Task: estimate the PBEsol result for a thin film exposing the (010) face of ordered Sn$_{0.5}$Ge$_{0.25}$Si$_{0.25}$ (≈8-Å-thick layer with the outermost Ge substituted by As, indices in the ordered crystal's lattice basis).
Answer: workfunction 4.36 eV

Task: estimate the MACE-MPA-0 (machine-learned potential) result for the Ti$_5$NbN$_6$(100) surface (C2/m, no. 12) (19.1 Å thick film).
Answer: surface formation energy 1.25 J m⁻²